First-principles data

According to r2SCAN+U, harmonic, CdMnO₂ [R3̄m] (element: O) has an O phonon band center from r2SCAN+U of 329 1/cm and an average O force constant from r2SCAN with a Hubbard U correction of 109 N/m.

According to r2SCAN+U, harmonic, Cd₃MnO₄ [Cmmm] has an O phonon band center from r2SCAN+U of 321 1/cm.